DFT results

[HSE06-D3(BJ)//r2SCAN+rVV10] AlN(10-10) surface with one OH on every surface Al atom and one H on every surface N atom, etch step *Al + *OH + HI(g) → *Al-I + H2O(g) (HI turning OH into H2O), lateral cell size: 0.93 nm² (remark: the surface is metastable, as it has a lower form): calculated gap of the thin slab with its surface states (before the step) = 5.85 eV, highest occupied level of the slab (before the step, relative to vacuum) = -7.55 eV, lowest unoccupied level of the slab (before the step, relative to vacuum) = -1.69 eV, calculated gap of the thin slab with its surface states (after the step, with any gaseous product gone) = 5.32 eV, highest occupied level of the slab (after the step, with any gaseous product gone, relative to vacuum) = -7.36 eV, lowest unoccupied level of the slab (after the step, with any gaseous product gone, relative to vacuum) = -2.03 eV
[HSE06-D3(BJ)//r2SCAN+rVV10] (2×1) Ge(100) with one hydrogen atom chemisorbed on each atom of the surface dimers, etch step (*Ge)2(*GeH)GeH + N2O(g) → (*Ge)2GeH-O-*GeH + N2(g) (N2O inserting O into the Ge-Ge dimer bond), lateral cell size: 1.28 nm² (remark: its k-points omit Γ, so the gap may be too wide): calculated gap of the thin slab with its surface states (before the step) = 1.74 eV, highest occupied level of the slab (before the step, relative to vacuum) = -5.11 eV, lowest unoccupied level of the slab (before the step, relative to vacuum) = -3.37 eV, calculated gap of the thin slab with its surface states (at the transition state) = 1.64 eV, calculated gap of the thin slab with its surface states (after the step, with any gaseous product gone) = 1.83 eV, highest occupied level of the slab (after the step, with any gaseous product gone, relative to vacuum) = -5.23 eV
[r2SCAN+rVV10] hydrogen-terminated Si(110) surface with one H atom bonded to each topmost Si, reaction Si-H* + Si2Cl6 → Si-Si(SiCl3)Cl2* + HCl (ligand exchange on a hydrogen-ended surface; SiCl3 = trichlorosilyl), computational cell spanning 1.25 nm^2 (remark: its k-points omit Γ, so the gap may be too wide): calculated gap of the thin slab with its surface states (before the step) = 2.07 eV, calculated gap of the thin slab with its surface states (at the transition state) = 1.88 eV, calculated gap of the thin slab with its surface states (after the step, with any gaseous product gone) = 2.05 eV
[HSE06-D3(BJ)//r2SCAN+rVV10] amorphous SiO2 with an areal fluorine density of 4.1 atoms/nm², etch step (*O)3SiF + CF4(g) → (*O)2SiF2 + *OCF3 (CF4 breaking the Si-O back bond), Si center, neighbors before reaction F (1.56 Å), O (1.61 Å), O (1.62 Å) and O (1.64 Å), scission of the 1.64 Å bond, 1.45 nm² cell (remark: one edge is a state of the slab's back; one patch of a glass that a learned potential made; one site of one small amorphous model; the surface is metastable, as it has a lower form): calculated gap of the thin slab with its surface states (before the step) = 7.63 eV, highest occupied level of the slab (before the step, relative to vacuum) = -9.82 eV, lowest unoccupied level of the slab (before the step, relative to vacuum) = -2.19 eV, calculated gap of the thin slab with its surface states (at the transition state) = 3.46 eV, calculated gap of the thin slab with its surface states (with the products adsorbed) = 7.74 eV
[HSE06-D3(BJ)//r2SCAN+rVV10] amorphous Si3N4 with 4.3 NH2 and 4.3 NH per nm², etch step (*N)2(*NH)SiF + HF(g) + HF(g) → (*N)2SiF2 + *NH2 + HF(g) (HF breaking the Si-N back bond (to *NH), with a second HF as the proton's relay), at the Si that starts bonded to F at 1.61, N at 1.70, N at 1.78 and N at 1.82 Å, whose 1.70 Å bond breaks, 1.16 nm² cell (remark: one patch of a glass that a learned potential made; one site of one small amorphous model; the surface is metastable, as it has a lower form): calculated gap of the thin slab with its surface states (before the step) = 4.55 eV, highest occupied level of the slab (before the step, relative to vacuum) = -5.40 eV, lowest unoccupied level of the slab (before the step, relative to vacuum) = -0.85 eV
[HSE06-D3(BJ)//r2SCAN+rVV10] fluorinated cubic bixbyite Y2O3(111) with F density 9.3 nm⁻², etch step *YF3 + HF(g) → *YF3-F + H (on 1 O), where F is shared with Y (HF splitting its H-F bond), lateral cell size: 1.94 nm² (remark: one edge is a state of the slab's back; the surface has many forms, and lower ones may exist): calculated gap of the thin slab with its surface states (before the step) = 4.44 eV, highest occupied level of the slab (before the step, relative to vacuum) = -6.30 eV, lowest unoccupied level of the slab (before the step, relative to vacuum) = -1.87 eV, calculated gap of the thin slab with its surface states (at the transition state) = 4.45 eV, calculated gap of the thin slab with its surface states (with the products adsorbed) = 4.45 eV
[HSE06-D3(BJ)//r2SCAN+rVV10] hydroxylated monoclinic HfO2(-111), with 2.3 terminal OH and 2.3 bridging OH per nm², reaction O-H* + NbCl5 → O-NbCl4* + HCl (first ligand exchange), 1.31 nm² cell: calculated gap of the thin slab with its surface states (before the step) = 5.93 eV, highest occupied level of the slab (before the step, relative to vacuum) = -7.75 eV, lowest unoccupied level of the slab (before the step, relative to vacuum) = -1.82 eV
[HSE06-D3(BJ)//r2SCAN+rVV10] Si2N2O (amorphous, surface groups per nm²: 1.7 NH2, 3.4 OH, 3.4 NH), etch step (*NH)(*O)Si(OH)2 + H2O(g) + H2O(g) → (*NH)Si(OH)3 + *OH + H2O(g) (H2O breaking the Si-O back bond, with a second H2O as the proton's relay; once the site has reacted with 1 H2O), scission of the 1.66 Å bond at the Si with starting bonds Si-O 1.62, 1.63, 1.66 Å and Si-N 1.71 Å, in-plane cell area 1.18 nm² (remark: its edge-sharing tetrahedra may be unusually reactive; one patch of a glass that a learned potential made; one site of one small amorphous model; the surface is metastable, as it has a lower form): calculated gap of the thin slab with its surface states (after the step, with any gaseous product gone) = 5.04 eV, highest occupied level of the slab (after the step, with any gaseous product gone, relative to vacuum) = -5.97 eV, lowest unoccupied level of the slab (after the step, with any gaseous product gone, relative to vacuum) = -0.92 eV
[HSE06-D3(BJ)//r2SCAN+rVV10] hydroxylated α-Al2O3(0001) surface with 15.3 nm⁻² of bridging OH, reaction O-H* + Ge(OMe)4 → O-Ge(OMe)3* + MeOH (first ligand exchange), computational cell spanning 1.37 nm^2: calculated gap of the thin slab with its surface states (before the step) = 5.66 eV, highest occupied level of the slab (before the step, relative to vacuum) = -6.32 eV, lowest unoccupied level of the slab (before the step, relative to vacuum) = -0.67 eV, calculated gap of the thin slab with its surface states (after the step, with any gaseous product gone) = 5.52 eV, highest occupied level of the slab (after the step, with any gaseous product gone, relative to vacuum) = -6.16 eV, lowest unoccupied level of the slab (after the step, with any gaseous product gone, relative to vacuum) = -0.64 eV
[HSE06-D3(BJ)//r2SCAN+rVV10] C(100)-(2×1):H diamond with one H per dimer C, etch step (*C)2(*CH)CH + HF(g) → (*C)2CHF + *CH2 (HF breaking the C-C dimer bond), lateral cell size: 1.01 nm² (remark: its k-points omit Γ, so the gap may be too wide): calculated gap of the thin slab with its surface states (before the step) = 4.61 eV, highest occupied level of the slab (before the step, relative to vacuum) = -5.11 eV, lowest unoccupied level of the slab (before the step, relative to vacuum) = -0.50 eV, calculated gap of the thin slab with its surface states (at the transition state) = 3.08 eV, calculated gap of the thin slab with its surface states (with the products adsorbed) = 4.68 eV
[HSE06-D3(BJ)//r2SCAN+rVV10] bare GaAs(110) slab, etch step CHF3(g) → CHF2 (on 1 As) + F (on 1 Ga) (CHF3 breaking its C-F bond), lateral cell size: 1.35 nm² (remark: its k-points omit Γ, so the gap may be too wide): calculated gap of the thin slab with its surface states (before the step) = 2.03 eV, highest occupied level of the slab (before the step, relative to vacuum) = -5.70 eV, lowest unoccupied level of the slab (before the step, relative to vacuum) = -3.67 eV, calculated gap of the thin slab with its surface states (at the transition state) = 2.03 eV, calculated gap of the thin slab with its surface states (with the products adsorbed) = 2.03 eV
[HSE06-D3(BJ)//r2SCAN+rVV10] hydroxylated monoclinic ZrO2(001), with 7.5 bridging OH per nm², reaction O-Ta(NMe2)4* + H2O → O-Ta(NMe2)3(OH)* + HNMe2 (co-reactant's ligand exchange; following O-H* + Ta(NMe2)5 → O-Ta(NMe2)4* + HNMe2; the grafted Ta is bonded to two O of the surface), 1.07 nm² cell (remark: the saddle covers only a later part of the step): calculated gap of the thin slab with its surface states (at the transition state) = 3.69 eV
[HSE06-D3(BJ)//r2SCAN+rVV10] bare wurtzite ZnO(10-10), reaction SiCl4 → SiCl3* + Cl* (dissociative adsorption), computational cell spanning 1.34 nm^2: calculated gap of the thin slab with its surface states (before the step) = 2.51 eV, highest occupied level of the slab (before the step, relative to vacuum) = -6.73 eV, lowest unoccupied level of the slab (before the step, relative to vacuum) = -4.22 eV, calculated gap of the thin slab with its surface states (with the products adsorbed) = 2.55 eV
[HSE06-D3(BJ)//r2SCAN+rVV10] pristine rutile SnO2(110), etch step *SnF2 + HF(g) → *SnF2-F + H (on 1 O) (HF splitting its H-F bond; once the site has reacted with 2 HF), lateral cell size: 1.29 nm² (remark: sensitive to the slab's thickness): calculated gap of the thin slab with its surface states (before the step) = 2.41 eV, highest occupied level of the slab (before the step, relative to vacuum) = -8.68 eV, lowest unoccupied level of the slab (before the step, relative to vacuum) = -6.27 eV, calculated gap of the thin slab with its surface states (after the step, with any gaseous product gone) = 2.21 eV, highest occupied level of the slab (after the step, with any gaseous product gone, relative to vacuum) = -8.62 eV, lowest unoccupied level of the slab (after the step, with any gaseous product gone, relative to vacuum) = -6.41 eV
[HSE06-D3(BJ)//r2SCAN+rVV10] Si0.5Ge0.5(100)-(2×1):H (one H per dimer atom), etch step (*Ge)2(*GeH)SiH + HCl(g) → (*Ge)(*GeH)SiHCl + *GeH (HCl breaking the Si-Ge back bond), Si center, neighbors before reaction H (1.49 Å), Ge (2.38 Å), Ge (2.39 Å) and Ge (2.45 Å), scission of the 2.38 Å bond, 1.22 nm² cell (remark: its k-points omit Γ, so the gap may be too wide; one random arrangement of the alloy): calculated gap of the thin slab with its surface states (before the step) = 2.07 eV, highest occupied level of the slab (before the step, relative to vacuum) = -5.27 eV, lowest unoccupied level of the slab (before the step, relative to vacuum) = -3.20 eV, calculated gap of the thin slab with its surface states (at the transition state) = 2.07 eV, calculated gap of the thin slab with its surface states (with the products adsorbed) = 2.16 eV
[HSE06-D3(BJ)//r2SCAN+rVV10] hexagonal La2O3(0001) with no adsorbates, etch step *La + *OH + HBr(g) → *La-Br + H2O(g) (HBr turning OH into H2O; once the site has reacted with 1 HBr), lateral cell size: 1.20 nm²: calculated gap of the thin slab with its surface states (before the step) = 5.22 eV, highest occupied level of the slab (before the step, relative to vacuum) = -6.82 eV, lowest unoccupied level of the slab (before the step, relative to vacuum) = -1.60 eV, calculated gap of the thin slab with its surface states (after the step, with any gaseous product gone) = 5.08 eV, highest occupied level of the slab (after the step, with any gaseous product gone, relative to vacuum) = -7.09 eV, lowest unoccupied level of the slab (after the step, with any gaseous product gone, relative to vacuum) = -2.02 eV
[HSE06-D3(BJ)//r2SCAN+rVV10] GaN(10-10) with all outermost Ga and N atoms singly capped by F and H respectively, etch step *Ga + *NH + HF(g) + H2O(g) → *Ga-F + *NH-H + H2O(g) (HF splitting its H-F bond over Ga and NH, with H2O as the proton's relay), lateral cell size: 0.99 nm²: calculated gap of the thin slab with its surface states (before the step) = 3.85 eV, highest occupied level of the slab (before the step, relative to vacuum) = -8.71 eV, lowest unoccupied level of the slab (before the step, relative to vacuum) = -4.86 eV
[HSE06-D3(BJ)//r2SCAN+rVV10] fluorinated bixbyite In2O3(111), with 10.1 F per nm², etch step *InF4 + *O + HF(g) + H2O(g) → *InF4-F + *O-H + H2O(g) (HF splitting its H-F bond over InF4 and O, with H2O as the proton's relay), 1.78 nm² cell (remark: one edge is a state of the slab's back; other bonds change too; the surface has many forms, and lower ones may exist): calculated gap of the thin slab with its surface states (at the transition state) = 2.46 eV
[HSE06-D3(BJ)//r2SCAN+rVV10] clean AlN(0001) (2×2) Al-adatom surface, neutral As atom on N's site, computational cell spanning 1.00 nm^2 (remark: includes a rearrangement of the surface; its k-points omit Γ, so the gap may be too wide): calculated gap of the thin slab with its surface states (with As in the sixth atomic layer) = 1.85 eV, highest occupied level of the slab (with As in the sixth atomic layer, relative to vacuum) = -4.62 eV, lowest unoccupied level of the slab (with As in the sixth atomic layer, relative to vacuum) = -2.77 eV
[HSE06-D3(BJ)//r2SCAN+rVV10] bare amorphous InGaZnO4, etch step F2(g) → F (on 1 O) + F (on 2 Zn) (F2 breaking its F-F bond), 1.16 nm² cell (remark: a lower product lies off this path; one patch of a glass that a learned potential made): calculated gap of the thin slab with its surface states (with the products adsorbed) = 2.90 eV